Computed values

vdW-DF2 run on Hf4TiC5 (C2/m), point defect Sc_Hf (site 2 of 2), sublattice concentration 1/12 finished: electronic density of states near the Fermi level (within about 0.4 eV) = 0.172 states/eV per atom
DFT-PBEsol run on 8H-SiC (P63mc), Al substituting for Si (site 1 of 4), 12.5% Al finished: theoretical maximum bandgap in the neighbourhood of the Fermi energy = 0.698 eV, theoretical highest occupied to lowest unoccupied eigenvalue gap = 0.000 eV; vs observed: undoped SiC (8H, P63mc): band gap 2.86 eV (indirect, exciton gap)
DFT-PBE run on Al2Cu (P-3m1), point defect Sn_Al, sublattice concentration 1/18 finished: electronic density of states near the Fermi level (within about 0.4 eV) = 0.271 states/eV per atom
DFT-PBEsol run on PdNi3Si4 (Pm), point defect Cu_Ni (site 3 of 3), sublattice concentration 1/12 finished: unit cell dimension a = 5.221 Å, b = 3.410 Å, c-axis length = 5.660 Å, avg. dopant–NN distance (10 neighbors) = 2.537 Å, change in average atomic volume = 0.625 %
DFT-PBE run on HgZn7S6Se2 (Cm) finished: theoretical maximum bandgap in the neighbourhood of the Fermi energy = 1.177 eV, theoretical highest occupied to lowest unoccupied eigenvalue gap = 1.177 eV
DFT-PBE run on ScNbInC (P63mc), (10-10) face, 8.4 Å thick layer finished: specific surface energy = 2.0 J/m²
DFT (LDA) run on β-cobalt, (001) face, 5.2 Å thick layer (remark: doubtful: it includes the strain energy of another functional's geometry) finished: specific surface energy = 3.3 J/m²; vs observed: Co (Fm-3m): mean surface energy 2.282 J/m² (high temperature, near melting point)
DFT-PBEsol run on Al2NP (P3m1) finished: average volume per atom = 15 Å³ per atom
PET-OMat-S (machine-learned potential) run on Ta4Mo2SiCN4 (Imm2) finished: highest Γ-point phonon frequency of the simulation cell = 641.7 cm^-1
PBE0+D4 run on LiAuS (Fddd) finished: theoretical maximum bandgap in the neighbourhood of the Fermi energy = 2.868 eV, theoretical highest occupied to lowest unoccupied eigenvalue gap = 2.868 eV
DFT-PBEsol run on ScTiN2 (P4/mmm), Al substituting for Sc, 1 in 8 finished: substitutional energy = 1.8 eV
DFT-r2SCAN run on alpha-strontium disilicide, point defect Ga_Si, sublattice concentration 1/16 finished: unit cell dimension a = 6.552 Å, avg. dopant–NN distance (3 neighbors) = 2.448 Å, change in average atomic volume = 0.376 %
DFT (LDA) run on TiIrO4 (Cmmm), neutral point defect V_O (next to 1 Ir and 2 Ti), 24-atom supercell, elemental reference states finished: formation enthalpy = 4.3 eV
DFT (LDA) run on WSSe (R3m), sheet, 4 layers (remark: doubtful) finished: EA = 5.8 eV
DFT-PBE run on orthorhombic ZnSiN2 (Pna21), Ge substituting for Si, 1 in 8 (remark: doubtful) finished: substitutional energy = 2.5 eV
DFT-HSE06 run on W2S3Se (Cm), sheet, 2 layers finished: theoretical smallest direct gap = 2.111 eV
DFT-PBE run on MgZnO2 (R-3m), biaxially strained by -1.6% in the (0001) plane ({111} in cubic notation) finished: theoretical maximum bandgap in the neighbourhood of the Fermi energy = 2.494 eV, theoretical highest occupied to lowest unoccupied eigenvalue gap = 2.494 eV; vs observed: Mg0.5Zn0.5O (alloy): band gap 4.5 eV (film)
MACE-MPA-0 (machine-learned potential) run on YScIn2N4 (R-3m), (11-20) surface, 8.3 Å film finished: specific surface energy = 1.6 J/m²
DFT-r2SCAN run on WN (tungsten mononitride) (P63/mmc), neutral point defect V_W (site 2 of 2), 32 atoms/cell finished: electronic density of states near the Fermi level (within about 0.4 eV) = 0.296 states/eV per atom
DFT (LDA) run on SnGeSe4 (C2/m), freestanding sheet, 3 monolayers finished: ionization energy = 5.9 eV
PBE0 run on HfSnS4 (P3m1), Sb substituting for Sn, 25% Sb (remark: doubtful) finished: net spin magnetic moment per cell = 0.500 Bohr magnetons, largest single-site spin moment (m_max) = 0.084 Bohr magnetons
DFT-PBEsol run on InGaSb2 (P3m1) (remark: doubtful) finished: Voigt–Reuss–Hill shear modulus = 22.01 GPa, Young's modulus E in the Hill approximation = 57.13 GPa, stiffness matrix element C11 = 75.69 GPa, stiffness matrix element C12 = 36.70 GPa, stiffness matrix element C13 = 25.67 GPa, stiffness matrix element C33 = 97.70 GPa
DFT-PBEsol run on ZnO (P42/mnm) finished: theoretical maximum bandgap in the neighbourhood of the Fermi energy = 0.730 eV, theoretical highest occupied to lowest unoccupied eigenvalue gap = 0.730 eV; vs observed: ZnO (wurtzite, P63mc): band gap 3.37 eV
AM05 run on Sn3GeSi4C8 (R3m) finished: hole effective mass (harmonic mean over directions) = 0.451 m_e
PBE0@PBE run on hexagonal lanthanum oxysulfide finished: theoretical energy gap = 5.2 eV
DFT-PBEsol run on SnGeSeTe (R3m) finished: average volume per atom = 26 Å³ per atom
WC run on Ru2CoCuAl2 (Cmmm), (100) face, 8.2 Å thick layer (remark: doubtful: it includes the strain energy of another functional's geometry) finished: specific surface energy = 2.5 J/m²
r2SCAN+rVV10 run on MgSnSb2 (R3m), neutral Mg vacancy, 28-atom cell, from the pure elements (remark: doubtful: it includes the strain energy of another functional's geometry) finished: formation enthalpy = 2.2 eV
rev-vdW-DF2 run on FePTe3 (R-3), freestanding sheet, 2 monolayers (remark: doubtful) finished: electron work function = 4.8 eV
optB88-vdW run on MgSn2GeO4 (Pm) finished: hole effective mass (harmonic mean over directions) = 1.185 m_e
DFT-PBE run on TiTaSi4 (Amm2), (010) face, 5.3 Å thick layer (remark: doubtful: it includes the strain energy of another functional's geometry) finished: specific surface energy = 1.9 J/m²
DFT (LDA) run on RuWO5 (Amm2), (010) face, 3.9 Å thick layer finished: electron work function = 6.0 eV